According to PBE, Sc₂PbZrO₆ (Pmn2₁, orthorhombic) has a cell volume per atom of 13 Å3/atom.
According to rev-vdW-DF2, PdAu (R-3m) (+2.4% uniaxial strain along [1-100]) has a cell volume per atom of 16 Å3/atom.
According to MACE-MPA-0 (machine-learned potential), TlTaO₄ (Cmc2₁, orthorhombic) (-1.6% biaxial strain parallel to (001)) has a cell volume per atom of 14 Å3/atom.
At the r²SCAN level, LaYO₃ (P-3m1, trigonal) (+1% biaxial strain parallel to (10-10)) shows a cell volume per atom of 15 Å3/atom.